Calculated properties

Q: What does r2SCAN+rVV10 give for wurtzite AlN with Sc on 50% of the cation sites ((0001) film at -1% biaxial strain, one quasi-random Al24Sc24N48 cell, single domain) (remark: not checked against measurements)?
A: The elastic constant C11 is 289 GPa, the elastic constant C12 is 165 GPa, the elastic constant C13 is 142 GPa, the elastic constant C33 is 140 GPa and the elastic constant C44 is 107 GPa.

Q: What does rev-vdW-DF2 give for an ordered monolayer of the thiol C7H8S (R-SH → RS* + ½ H2, R = benzyl) on bare Ru(0001) (3.97 molecules per nm², 2 per cell) (remark: not checked against measurements)?
A: The monolayer formation energy per molecule from the uncoated substrate and the vapor (negative values favorable) is -2.56 eV, the reaction energy per unit area relative to the uncoated surface and gas-phase molecules (negative = favorable) is -10.2 eV/nm² and the bare-substrate work function is 5.36 eV.

Task: estimate the r²SCAN result for wurtzite-type GaN with indium substituted on 16.7% of the cation sites (stress-free, one quasi-random Ga40In8N48 cell) (remark: not checked against measurements).
Answer: longitudinal wave velocity along the c axis at constant electric displacement 7.60 km/s

Q: What does r²SCAN give for an In atom (bonded to 5 O; to 6 O without the defect; 2.23 Å from the defect) at an O vacancy holding one H (charge +1; as H on metal; the missing O was bonded to 1 In and 2 Ga; nearest metals Ga at 1.8 Å, In at 2.2 Å, Ga at 2.3 Å, Ga at 3.4 Å and Ga at 3.7 Å) in amorphous In-Ga oxide (In:Ga = 1:5) (remark: not checked against measurements; a learned potential made the glass; without the cell's charged background, about 0.2 eV higher per unit of positive charge; with the core hole its sign may differ)?
A: The In 1s binding energy shift without final-state effects, relative to the In average in the defect-free film is 0.73 eV and the In 1s binding energy shift in the initial-state approximation, relative to the same atom without the defect is 0.65 eV.

Q: What does RPBE ΔSCF on r2SCAN+rVV10 geometries give for a surface Ir atom (bonded to 9 Ir, and to O of the adsorbate; 0.1 Å above the adsorbate-free surface's top heavy atom) beside reacted HCHO (split into CHO (on Ir) and H (on Ir)) on clean Ir(111) (coverage 0.98 per nm²) (remark: other products may be lower)?
A: The Fermi-referenced Ir 4f7/2 XPS binding energy calibrated to a single measured peak is 60.64 eV and the Ir 4f7/2 CLS relative to the substrate component is -0.17 eV.

Q: What does r²SCAN give for an In atom (bonded to 6 O; 3.12 Å from the defect) at interstitial H (charge -1; as a hydroxyl; nearest metals Zn at 2.2 Å, Zn at 2.4 Å, In at 2.8 Å, Ga at 2.9 Å and Zn at 3.1 Å) in InGaZnO4 in the amorphous phase (remark: such values missed their lab check, which had only other elements; a learned potential made the glass; metals trap two of the electrons, and in HSE06 such forms are almost never as stable as charge +1; includes a lasting rearrangement of the glass)?
A: The indium-115 quadrupolar coupling C_Q is 211 MHz and the quadrupolar asymmetry is 0.65.

Q: What does ωB97M-V//ωB97X-D3(BJ) give for gaseous HfCpCl3 (name: trichloro(cyclopentadienyl)hafnium)?
A: The energy of the relaxed cation relative to the cation at the neutral geometry is -0.43 eV and the negative-ion energy change on relaxing from the neutral's geometry is -0.40 eV.

Q: What does rev-vdW-DF2 give for the elementary step CH_ads → C_ads + H_ads at the Si-terminated Mo3Si(110) surface?
A: The d_TS(C-H), breaking bond is 1.61 Å, the rigid-slab imaginary frequency at the first-order saddle point, given as a positive number is 1063 1/cm, the net charge on the adsorbate at the saddle point (Bader partitioning) is -1.51 e and the ΔZPE‡ (forward) is -0.13 eV.

Q: What does rev-vdW-DF2//r2SCAN+rVV10 give for the reaction MoF6 → MoF5* + F* at a full inhibitor layer of acetic acid (bound by AcOH + OH* → C2H3O2* + H2O; 3.4 per nm²), less one molecule per cell, on amorphous SiO2 with 4.1 OH/nm² (1.45 nm² cell) (remark: not checked against measurements; one patch of a glass that a learned potential made; the slab has a lower form)?
A: The final-state energy with products adsorbed, relative to reactants at infinite separation is 0.09 eV.

Task: estimate the r2SCAN+rVV10 result for the removal of one surface atom as MgCl2(g) on MgO(100), bare before modification, with each of 5.7 O per nm² replaced by 2 Cl (1.41 nm² cell) (remark: not checked against measurements; a rebuilt layer, which a real surface needn't reach; an upper bound).
Answer: energy required for removal at the least strongly held site found, any ligands being taken from the surface 3.28 eV

Task: estimate the optB88-vdW//rev-vdW-DF2 result for the reaction SiCl2I2* → SiClI2* + Cl* on Ni/Si-terminated NiSi(111) (remark: not checked against measurements).
Answer: ΔE_rxn (species adsorbed separately) -1.66 eV

Task: estimate the HSE result for the H_i–Zr_Hf complex in monoclinic hafnium(IV) oxide (net spin 1 μB at charge 0 and 0 μB at charge -1, in a metastable form at charge -1) (remark: one charge is never the lowest (negative U); a lower electronic state was found; the host also self-traps holes; such values missed their lab check).
Answer: emission linewidth at 0 K for hole capture by the -1 charge state 0.48 eV

Q: What does transition-state theory with Eckart tunneling on PBE0-D3(BJ)//ωB97X-D3(BJ) give for the gas-phase reaction HfCl4 + Si(OH)(NH2)3 → Hf(OSi(NH2)3)Cl3 + HCl (second reactant: a molecular model of a silanol on nitride; surface modeled: silicon nitride) (remark: not checked against measurements; another of the model's groups binds in the highest saddle, which may lie too low; overstated, as the saddle lies below the reactants)?
A: The base-10 logarithm of the limiting high-pressure rate constant k_∞ in cm³ molecule⁻¹ s⁻¹ at 100 °C is -9.7, the base-10 logarithm of the limiting high-pressure rate constant k_∞ in cm³ molecule⁻¹ s⁻¹ at 200 °C is -10.4, the base-10 logarithm of the limiting high-pressure rate constant k_∞ in cm³ molecule⁻¹ s⁻¹ at 300 °C is -11.4 and the base-10 logarithm of the limiting high-pressure rate constant k_∞ in cm³ molecule⁻¹ s⁻¹ at 400 °C is -12.0.

Q: What does rev-vdW-DF2//r2SCAN+rVV10 give for the reaction SiH2Cl* → SiH2* + Cl* (decomposition of an adsorbed fragment; the group's Cl moves to a surface Si atom that is three or more bonds from its site, and its Si atom bonds to a surface Si atom that is two bonds from its site) at the two atoms of one dimer (Si-SiH2Cl and Si-Cl) on otherwise clean Si(001)-2×1 with one P atom occupying the closest equivalent top site that is not bonded to the site (2.36 nm² cell) (remark: not checked against measurements)?
A: The reaction energy into the product at the optimal site identified is -0.82 eV.

Q: What does optB88-vdW//r2SCAN+rVV10 give for bis(cyclopentadienyl)dihydridomolybdenum adsorbed on bare W(110) (1.13 nm² cell) (remark: not checked against measurements; the adsorbed molecule has a nearly broken bond)?
A: The adsorption energy for molecular (undissociated) adsorption, negative if favorable is -4.62 eV.

Task: estimate the CCSD(T)//ωB97X-D3(BJ) result for the IrF2 + H⁺ + 2e⁻ channel in the electron ionization of gas-phase IrHF2 (remark: not checked against measurements).
Answer: reaction threshold energy from thermochemistry at 0 K 16.43 eV

Task: estimate the HSE06 ΔSCF on r2SCAN geometries result for the point defect P_Ge in zinc-blende Si0.5Ge0.5 (an ordered alloy, charge +1, atom: Si with 1 P at 2.36 Å and 3 Ge at 2.42 Å, 2.4 Å from the defect) (remark: such values missed their lab check; one k-point can split like atoms by about 0.3 eV; the frozen core may make Si's shifts 10 to 20% too large).
Answer: Si 2p core-level binding energy shift from the defect-free crystal 0.81 eV

Task: estimate the r2SCAN on r2SCAN+rVV10 geometries result for a slab model of the monoclinic Hf0.5Zr0.5O2 (100) surface (P21/c, free-standing, 2 cation layers) (Hf and Zr in alternate planes, bare) (remark: not checked against measurements).
Answer: γ_surf (mean of both faces) 1.71 J/m^2, energy difference E − E_m (m: bulk monoclinic P21/c phase) 1460.0 meV per cation and magnitude of the vacuum-level offset between the two faces 0.00 eV

Task: estimate the r2SCAN + dilute-defect thermodynamics with r2SCAN vibrations result for the point defect Vac_Al in ZrAl [Cmcm] (remark: this method missed its lab check on diffusion in compounds; uses lower magnetic states in which it wasn't relaxed).
Answer: log10 of the equilibrium defect site fraction (per lattice site) at 400 °C, on-stoichiometry -15.4, log10 c_eq (per lattice site) at 400 °C, Al-rich by 0.2 at.% -19.0 and log10 c_eq (per lattice site) at 400 °C, Zr-rich by 0.2 at.% -11.7

Task: estimate the ωB97M-V without VV10//ωB97X-D3(BJ) result for gaseous BCl2(NH3) (name: amminedichloroboron) (remark: not checked against measurements).
Answer: mean static electronic polarisability 9.51 Å^3

Task: estimate the DD-RSH-CAM result for Sn on C's site in C [Fd-3m].
Answer: shortest Sn–C separation, defect charge +1 1.87 Å and off-center displacement of Sn (charge state +1) 0.01 Å

Q: What does r2SCAN+rVV10 give for CoCp(CO)2 adsorbed on 4H-SiC(0001), with one OH on each top Si atom (coverage 1.02 per nm², intact) (remark: an idealized termination)?
A: The slab deformation energy is 0.04 eV, the molecular deformation energy on adsorption is 0.00 eV, the interaction energy between the deformed adsorbate and the deformed surface is -0.62 eV and the nonlocal dispersion component of E_ads is -0.39 eV.

Q: What does r2SCAN-D4//ωB97X-D3(BJ) give for the gas-phase dissociative electron attachment e⁻ + BMeF2 → BMeF⁻ + F (remark: not checked against measurements)?
A: The reaction threshold energy from thermochemistry at 0 K is 7.09 eV.

Q: What does ωB97X-D3(BJ) give for gaseous Ir(cod)⁻ (triplet, anion of: (1,5-cyclooctadiene)iridium)?
A: The zero point energy (ZPE) is 4.928 eV.

Q: What does LAK on r2SCAN geometries give for an In atom (bonded to 6 O at 2.09 to 2.29 Å) in amorphous indium gallium zinc oxide with an atomic ratio of In:Ga:Zn = 4:2:3 (defect-free, quenched sample 5) (remark: such values missed their lab check, which had only other elements; a learned potential made the glass; the sign means little, as η is near 1)?
A: The indium-115 quadrupolar coupling C_Q is 193 MHz.

Task: estimate the HSE06-D3(BJ)//r2SCAN+rVV10 result for a neutral Sn atom on Si's site in Si(110) covered with adsorbed hydrogen (1.25 nm² cell) (remark: its k-points omit Γ, so the gap may be too wide).
Answer: calculated gap of the thin slab with its surface states (with Sn in the third atomic layer) 1.88 eV, highest occupied level of the slab (with Sn in the third atomic layer, relative to vacuum) -5.23 eV, lowest unoccupied level of the slab (with Sn in the third atomic layer, relative to vacuum) -3.35 eV, calculated gap of the thin slab with its surface states (with Sn in the fourth atomic layer) 1.89 eV, highest occupied level of the slab (with Sn in the fourth atomic layer, relative to vacuum) -5.22 eV and lowest unoccupied level of the slab (with Sn in the fourth atomic layer, relative to vacuum) -3.33 eV

Q: What does r2SCAN+rVV10 give for a 2-atom Ru cluster on bare ZrN(100) (unreacted with the surface) (remark: this method missed its lab check; the program warned about an electronic state)?
A: The energy of the heaped or upright form less the flat-lying form is 2.10 eV.

Q: What does r²SCAN give for the F_O–C_Al complex in α-aluminum(III) oxide (in its lowest form at each charge) (remark: not checked against measurements)?
A: The relaxation volume in charge state 0 is 1.0 Å^3, the slope of the defect formation energy versus biaxial strain in the (001) plane (tensile positive) for charge state 0 is 43 meV/%, the strain derivative of the defect formation energy for uniaxial stress along [100] (tensile strain positive), charge state 0, minimum over defect orientations is 5 meV/% and the rate of change of the formation energy with uniaxial-stress tensile strain along [100], q = 0, highest value over orientations is 28 meV/%.

Q: What does ωB97M-V/SMD//B3LYP-D4 give for the aqueous cleavage of the Si-O bond of SiF2-O in the ring SiF2O(SiH2O)4 (a cluster model of SiO2) by HF2⁻ (3 further explicit waters, etchant at 1 mol/L, associative path) (remark: this method missed its lab check)?
A: The electronic energy of the reactant complex relative to the isolated reactants is -41.5 kJ mol⁻¹, the relative electronic energy of TS1 (Si–F bond forming, separated reactants = 0) is -41.4 kJ mol⁻¹, the electronic energy of intermediate 1 (adduct) referenced to the infinitely separated reactants is -79.7 kJ mol⁻¹, the electronic energy of the second transition state relative to the separated reactants (Si-F forms and H transfer) is -60.3 kJ/mol, the E_el(INT2, adduct) − E_el(separated reactants) is -97.1 kJ mol⁻¹ and the electronic energy ΔE of the third TS (transfer of H) measured from the isolated reactants is -97.3 kJ mol⁻¹.

Task: estimate the harmonic transition-state theory on optB88-vdW//rev-vdW-DF2 result for the reaction CH3CH2CH2CH2* → CH3CH2CH2CH* + H* on Ni(111) (remark: the same calculation in rev-vdW-DF2 missed its lab check on barriers).
Answer: log10 k_fwd (s⁻¹) at 200 °C 9.0, log10 k_fwd (s⁻¹) at 300 °C 9.8, log10 k_fwd (s⁻¹) at 400 °C 10.3 and log10 k_b (s⁻¹ per site, unit coverages) at 300 °C 7.3

Task: estimate the r2SCAN+rVV10 result for the reaction Ti-O + H2O → Ti-OH + H-O of one molecule with one Ti-O bond in TiSi2O6 glass (at one 1.8 Å bond picked as typical, with the attacked Ti bonded to 5 O, and the leaving O to 1 Si and 1 Ti at an angle of 123° to the bond, before the molecule comes) (remark: a learned potential made the glass).
Answer: attacked-Ti Bader charge 2.31 e and atoms-in-molecules (AIM) net charge of the leaving oxygen -1.35 e

Q: What does rev-vdW-DF2//r2SCAN+rVV10 give for the reaction 1/2 Cl2(g) → Cl(surface) on Cl-adsorbed cubic TaN(100) (θ = 5.2 Cl/nm², initially adsorbate-free surface) (0.77 nm² cell) (remark: not checked against measurements; r2SCAN+rVV10's magnetism here may be an artefact; the starting surface has a lower form)?
A: The avg. reaction energy, zero to current coverage is -2.69 eV and the average ΔE of reaction over the coverage range from 2.6 per nm² to the present coverage is -2.61 eV.